the CH3CH2I* → CH2CH2I* + H* step on the (111) facet of Rh precovered with 1.3 hfac per nm² (1.57 nm² cell, hfac: hexafluoroacetylacetonate) was studied in RPBE//rev-vdW-DF2 (remark: any barrier to entering the layer is left out; further bonds break past the saddle), where its transition-state level on the energy profile, with the gas-phase reactant as zero equals 0.64 eV. The reaction O-H* + SiH3(NiPr2) → O-SiH3* + HNiPr2 (first ligand exchange) on hydroxylated m-ZrO2(001) with 7.5 bridging OH per nm² (periodic cell with a 1.07 nm² cross section) was studied in rev-vdW-DF2//r²SCAN+rVV10 (remark: r2SCAN+rVV10 missed its lab check on barriers; other bonds change too; the saddle may be that of another motion), where its ΔE‡ from an intermediate equals 0.31 eV, its E(TS) − E(separated reactants) equals -0.54 eV, its Ea,rev (from adsorbed products) equals 0.81 eV and its overall kinetic barrier (largest E_later − E_earlier over all pairs of states, counting desorption) equals 0.66 eV. Within rev-vdW-DF2, the band of the N-H stretch of weakly hydrogen-bonded NH bonded to Hf and Si (one mode per cell) at the reacting site before the step N-Hf(NH2)(NMe2)2* + NH3 → N-Hf(NH2)2(NMe2)* + HNMe2 (earlier: Hf(NMe2)4 binds at N-H and loses NMe2 as HNMe2, then NH3 replaces the grafted group's NMe2 with NH2, releasing HNMe2) on β-Si3N4(0001) with 6.0 NH2/nm² and 6.0 NH/nm² (lateral cell size 1.5 nm²) (remark: not checked against measurements) is found to have an out-of-plane IR intensity per cell of 3.6 km/mol. The etch step Cl2(g) → Cl (on a further Ge) + Cl (on the site's own Ge), with the surface's Ge-Ge and Ge-Ge parted, and Ge-H formed (the first reaction of Cl2 near the Ge-Ge chain bond of (*Ge)(*GeH)2GeH) on Ge(110), with one H on each top Ge atom (1.36 nm² cell) was studied in HSE06-D3(BJ)//r²SCAN+rVV10 (remark: its k-points omit Γ, so the gap may be too wide), where its calculated energy gap Eg of the thin slab with its surface states prior to the reaction equals 2.47 eV, its highest occupied level of the slab relative to the vacuum level before reaction equals -5.14 eV, its pre-reaction lowest unoccupied energy level of the slab with respect to vacuum equals -2.67 eV, its calculated transition-state bandgap of the thin slab with surface states equals 1.38 eV and its calculated post-reaction thin-slab bandgap (products adsorbed, surface states included) equals 1.65 eV. Within rev-vdW-DF2, H* on Mo(321) with 7.2 pre-adsorbed CH3* per nm² (simulation cell of 1.11 nm² in the surface plane) (remark: this method missed its lab check on clean surfaces; the search may have missed a lower arrangement of the layer) is found to have a formation energy referenced to gas-phase H2 of -0.73 eV and a weakening of adsorption relative to the clean surface (positive if weaker) of 0.03 eV. A substitutional Ir impurity at the Mg site (Ir_Mg) in tetragonal magnesium difluoride was studied in DD-RSH-CAM, where its distance between Ir and its nearest neighbor F in the +3 charge state equals 1.81 Å, its magnitude of the Ir displacement from its lattice site for defect charge +3 equals 0.01 Å, its distance between Ir and its nearest neighbor F in the +2 charge state equals 1.89 Å, its magnitude of the Ir displacement from its lattice site for defect charge +2 equals 0.00 Å, its distance between Ir and its nearest neighbor F in the +1 charge state equals 1.98 Å and its magnitude of the Ir displacement from its lattice site for defect charge +1 equals 0.00 Å. Within r²SCAN-D4/SMD//B3LYP-D4, the reaction of the OH⁻ anion with Ge(OH)–OGeOH (model compound for GeO) that cleaves the Ge–O linkage in water (with 3 extra explicit water molecules and 1 M etchant, via an associative route other than the lowest route identified) (remark: this method missed its lab check; rough, as a constrained structure stands in for a saddle) is found to have a largest free energy barrier at 25 °C measured from the reactants or any preceding minimum of 78.6 kJ/mol. the gas-phase reaction Hf(CH3O)(MeCp)2(CH3) + HOSiH2OSiH2OH → Hf(OSiH2OSiH2OH)(CH3O)(MeCp)(CH3) + MeCpH (path: direct proton transfer from the second OH; second reactant: a molecular model of a pair of neighbouring silanols; surface modeled: silica; MeCpH: 1-methylcyclopentadiene) was studied in r²SCAN-D4//ωB97X-D3(BJ) (remark: not checked against measurements; part of the path wasn't followed, so the barrier may be higher), where its relative enthalpy ΔH of the singlet TS in step 2 of 2 at 298 K (separated reactants as zero) equals 2.2 kJ/mol. An O atom (bonded to 2 Ga and 1 Zn at 1.83 to 1.93 Å) in amorphous 1:4:1 indium-gallium-zinc oxide (melt-quench model no. 6, without defects) was studied in r²SCAN with semicore states (remark: such values missed their lab check; a learned potential made the glass), where its ¹⁷O quadrupolar coupling constant C_Q equals 5.88 MHz. The ligand transfer F* + Al(C2H5)3 → C2H5* + AlF(C2H5)2, which hands C2H5 to a top Al atom (originally bonded to 4 F and 2 O) on non-crystalline AlOF (lateral cell area of 1.39 nm²) was studied in HSE06-D3(BJ)//r²SCAN+rVV10 (remark: r2SCAN+rVV10 missed its lab check on barriers; a higher saddle may lie on the way; a lower path may exist; a more strongly bound state lies off this path; one site of one small amorphous model; the saddle may be that of another motion; the starting site has a lower form), where its overall barrier height with desorption, max(Ej − Ei) for state j after state i equals 1.53 eV. Within r²SCAN ΔSCF on r²SCAN+rVV10 geometries, a Zr atom (in Cl3Zr; bonded to 3 Cl, and to 2 O of the surface) of the adsorbed product of the step ZrCl4 → ZrCl3* + Cl* on clean (-111) face of HfO2 in the monoclinic phase (adsorbed at a surface density of 0.76 × 10¹⁴ per cm²) (remark: its lab check passed, but had no case like this; its calibration, in a metal, may not carry over; the product may have lower forms; less sure for a transition metal in a compound) is found to have an EB(Zr 3d5/2) (adsorbate-free surface E_vac = 0, calibrated to one experimental line) of 187.59 eV. Within DFT (r2SCAN), the 12 O atoms (those within 4 Å of the defect) at an O vacancy (charge 0; the missing O was bonded to 3 In and 1 Zn; nearest metals Zn at 1.8 Å, In at 1.8 Å, In at 2.5 Å, In at 2.7 Å and Zn at 3.8 Å) in a-InZnO (In:Zn = 2:1) (remark: not checked against measurements; a learned potential made the glass) is found to have a mean initial-state ΔEB(O 1s) relative to the same atoms with no defect of -0.10 eV. Within hybrid DFT (HSE06), a Zr atom (bonded to 5 O at 2.02 to 2.13 Å; 3.6 Å from the defect's centre; 0.8 Å into the amorphous ZrO2 from the interface) at an O vacancy (charge 0; 4.1 Å into the amorphous ZrO2 from the interface) in a stack of amorphous ZrO2 film on amorphous Al2O3 (remark: one small model of the interface; includes a wider rearrangement of the stack) is found to have an IAO partial charge on Zr in the ground state of 1.68 e. Within r²SCAN+rVV10, a Cl atom (bonded to Si of the surface) of reacted ClF3 (split into Cl (on Si), 2 × F (on Si) and Cl2FSi (with Cl2Si from the slab, with no bond to the surface)) on chlorine-terminated silicon (111) with one chlorine atom on each outermost silicon atom (adsorbed at a surface density of 0.87 × 10¹⁴ per cm²) (remark: other products may be lower) is found to have a Cl–Si bond length to the surface of 2.11 Å and a z coordinate relative to the highest non-hydrogen atom of the slab without adsorbate of -1.2 Å. Within PBEsol on HSE06 geometries, Cd on C's site in C in Fd-3m (charge +1, spin 3/2, about Td symmetry, nucleus: C with 4 C at 1.54 to 1.56 Å, 2.55 Å from the atom with the most spin, mean of 12 alike) is found to have an isotropic ¹³C hyperfine coupling constant of 2.30 MHz, a ¹³C anisotropic hyperfine parameter b (A∥ = a + 2b) of -0.35 MHz and a net unpaired spin inside the atomic Voronoi polyhedron of 0.013 electrons. A surface W atom (bonded to H and 10 W; level with the adsorbate-free surface's top heavy atom; one of 2 alike) beside the adsorbed product of the step BH3 → BH2* + H* on W(110) (clean surface) (adsorbed at a surface density of 0.88 × 10¹⁴ per cm²) was studied in PBEsol ΔSCF on r²SCAN+rVV10 geometries (remark: its lab check passed, but had no case like this; the product may have lower forms), where its EB(W 4f7/2) (EF = 0, calibrated to one experimental line) equals 31.19 eV and its EB(W 4f7/2) − EB(substrate W 4f7/2) equals -0.20 eV. magnesium in place of an titanium atom in amorphous TiB2 (averaged over sites) was studied in PBEsol on r²SCAN geometries (remark: not checked against measurements; a learned potential made the glass; sites were chosen for an easy hop of the host's atom), where its binding energy to a neighboring Ti vacancy (positive = attractive) equals 0.14 eV. An In atom (bonded to 6 O; 3.28 Å from the defect) at an O vacancy with one H 2.7 Å away (charge -1; as H on metal; the missing O was bonded to 1 In, 1 Ga and 1 Zn; the metals nearest to the vacant site are Ga at 1.6 Å, Zn at 1.7 Å, In at 2.3 Å, Zn at 3.2 Å and Zn at 3.7 Å) in amorphous 5:1:6 indium-gallium-zinc oxide was studied in DFT (r2SCAN) (remark: not checked against measurements; a learned potential made the glass; it may ionize in a larger cell; metals trap two of the electrons, and in HSE06 such forms are almost never as stable as charge +1; without the cell's charged background, about 0.2 eV higher per unit of positive charge; with the core hole its sign may differ), where its In 1s binding energy shift in the initial-state approximation, relative to the In mean in the pristine film equals -0.04 eV and its ΔEB(In 1s, initial state) with respect to the same site in the defect-free cell equals 0.02 eV. The reaction Sn-O + HF → Sn-F + H-O of one molecule with one Sn-O bond in amorphous ZnSnO3 (at one 1.96 Å bond picked as typical, with the attacked Sn bonded to 5 O, and the leaving O to 1 Sn and 2 Zn at angles of 110° and 112° to the bond) was studied in PBE0-D3(BJ) on r²SCAN+rVV10 geometries (remark: a learned potential made the glass), where its calculated band gap at Γ of the host cell before the molecule is added equals 3.13 eV. Hf on In's site in InAlP2 in P-4m2 (in the growth that favours it most, with chemical potentials relative to the elements of -2.71 eV for Hf and -0.6 eV for In) was studied in r²SCAN with HSE06 band edges + a polaron self-interaction correction (remark: not checked against measurements), where its defect formation energy ΔHD,q (q = 0, EF = EV) equals 2.46 eV. Within HSE06 on r²SCAN geometries, a Ga atom (bonded to 4 O; 3.11 Å from the defect) at an O vacancy holding one H (charge -1; as H on metal; the missing O was bonded to 2 Ga and 1 Zn; nearest metals Ga at 1.6 Å, Zn at 1.8 Å, Ga at 3.1 Å, Zn at 3.4 Å and Ga at 3.5 Å) in a-GaZnO (Ga:Zn = 2:1) (remark: such values missed their lab check; a learned potential made the glass; metals trap two of the electrons) is found to have a C_Q(⁷¹Ga) of 18.3 MHz. A Ga atom (bonded to 5 O; to 4 O without the defect; 2.42 Å from the defect) at interstitial H (charge -1; as a hydroxyl; nearest metals Ga at 2.3 Å, Ga at 2.4 Å, Ga at 2.4 Å, Zn at 2.7 Å and Ga at 3.1 Å) in a-GaZnO (Ga:Zn = 5:1) was studied in DFT (r2SCAN) (remark: such values missed their lab check; a learned potential made the glass; metals trap two of the electrons; includes a lasting rearrangement of the glass), where its C_Q(⁷¹Ga) equals -17.5 MHz and its quadrupolar asymmetry parameter ηQ equals 0.87. Within r²SCAN ΔSCF on r²SCAN+rVV10 geometries, a C atom (in C2H6N; bonded to 3 H and N; one of 2 alike) of reacted Sn(NMe2)4 (split into C6H18N3Sn (on Ge and Si) and C2H6N (on Si)) on pristine Si0.5Ge0.5(100) with buckled dimers in a p(2×2) arrangement (adsorbed at a surface density of 0.82 × 10¹⁴ per cm²) (remark: its lab check passed, but had no case like this; one random arrangement of the alloy; other products may be lower) is found to have an EB(C 1s) (adsorbate-free surface E_vac = 0, calibrated to one experimental line) of 290.38 eV. missing O atom with H added, near the boundary of amorphous Al2O3 on amorphous SiO2 (2.6 Å from interface 1 on the amorphous Al2O3 side) was studied in TASK (remark: one site in one model; shallow levels aren't counted; the passivant doesn't stay bonded at the defect; includes a wider rearrangement of the stack; its depth differs with its charge), where its stable charge state at the VBM of amorphous Al2O3 equals 3 e and its equilibrium charge state at EF = EC in a-Al2O3 equals -1 e. Within r²SCAN+rVV10, a gain peak (mostly the C-H stretch of CH3 bonded to N) in the infrared difference spectrum (after less before, reacting groups only, field normal to the surface, 20 cm-1 line width) of the step O-SiMe3* + Sn(NMe2)4 → O-Sn(NMe2)3* + SiMe3(NMe2) (earlier: SiMe3(NMe2) binds at O-H and loses NMe2 as HNMe2) on α-cristobalite SiO2(101) surface with 4.9 single silanol groups per nm² (lateral cell size 1.6 nm²) (remark: not checked against measurements; the product may have lower forms) is found to have an increase in IIR per cell, reported as one line of the same peak amplitude of 110 km/mol. Within PBEsol + Landauer transport, B at the Σ5(001) twist GB in fcc Ir (solute in interstitial positions, 1.35 per nm² of boundary area) (remark: the same calculation in r2SCAN missed its lab check on pure metals' clean boundaries; may not be converged) is found to have an increase in resistance-area product over the clean boundary of 0.016 fΩ m², a resistance-area product of 0.617 fΩ m², a mean electron reflection probability of 55.7 % and a Landauer conductance per unit cross-sectional area of 0.9035 ×10¹⁵ S/m². A substitutional vanadium impurity at the Hf site in hafnon (hafnium(IV) silicate) was studied in r²SCAN with HSE06 band edges (remark: less sure for a partly filled d or f shell; the host's gap may be too narrow; this method missed its lab check), where its donor level (+1/0) above Ev equals 1.78 eV, its donor ionization energy (+1/0) equals 5.46 eV, its acceptor ionization energy (0/−1) equals 2.92 eV, its acceptor level (0/−1) below Ec equals 4.33 eV, its double acceptor level (−1/−2) above Ev equals 5.16 eV and its double acceptor level (−1/−2) below Ec equals 2.09 eV. An In atom (bonded to 6 O at 2.09 to 2.28 Å) in amorphous 3:2:1 indium-gallium-zinc oxide (melt-quench model no. 3, without defects) was studied in LAK on r²SCAN geometries (remark: such values missed their lab check, which had only other elements; a learned potential made the glass; the sign means little, as η is near 1), where its ¹¹⁵In C_Q equals 97 MHz. Within r²SCAN+rVV10 with HSE06 band edges, Ag in an interstitial position (Ag_i) in cristobalite-like germanium(IV) selenide in I-42d, tetragonal (remark: a lower state may be missing; less sure for a partly filled d or f shell) is found to have a transition level (+1/−1) above Ev of 1.80 eV and a transition level (+1/−1) below Ec of 0.58 eV. AlI(N(CH3)2)3 adsorbed on the Al-terminated (110) surface of D0₂₃ ZrAl3 was studied in r²SCAN+rVV10//rev-vdW-DF2 (remark: the same calculation in rev-vdW-DF2 missed its lab check), where its formation energy referenced to solid Al and gas-phase CH4, NH3, HI and H2 equals 1.29 eV. SiHCl3 adsorbed on Ni/Si-terminated NiSi(111) precovered with 1.9 Me-amd per nm² (1.54 nm² cell, Me-amd: N,N'-dimethylacetamidinate) was studied in r²SCAN+rVV10//rev-vdW-DF2 (remark: the same calculation in rev-vdW-DF2 missed its lab check on clean surfaces), where its ΔE_ads (negative for stable adsorption) equals -0.63 eV. Within HSE06 ΔSCF, an O atom (bonded to 1 O at 1.46 Å, 2 Hf at 2.10 to 2.29 Å and 1 Zr at 2.21 Å; 2.5 Å from the defect's centre; 2.1 Å into the orthorhombic Hf0.5Zr0.5O2 from the interface) at an O vacancy with added 2 F (charge +2; 0.3 Å into the orthorhombic Hf0.5Zr0.5O2 from the interface) in a stack of o-phase Hf0.5Zr0.5O2(100) on an amorphous SiO2 layer (remark: atoms' shifts narrowly missed their lab check; one small model of the interface; the alloy is an ordered stand-in; the defect has rebonded away from its first site) is found to have an O 1s core-level shift (CLS) referenced to the same atom in the defect-free cell of 3.41 eV.